Computed values

* reaction Ru(EtCp)(dmpd)* → Ru(cyclo[C(CHCH3)CHCHCHCH])(dmpd)* + H* on Ru(0001) precovered with 5.0 O per nm², 1.59 nm² cell, dmpd: 2,4-dimethylpentadienyl: RPBE//rev-vdW-DF2 (remark: the barrier may be too high, as the path starts above the reactants' lowest state; the reactant is unbound in this method, so this means little) activation energy from the adsorbed reactant 1.19 eV